DFT results

* NbZr3 (No. 25): WC N(E) within ~0.2 eV of E_F 1.177 states/eV per atom, mean Fermi velocity ⟨v_F⟩ 3.451 10⁵ m/s
* Mg6AlGa (P4/mmm), on the lattice of Mg6AlSn: LAK N(E) within ~0.2 eV of E_F 0.397 states/eV per atom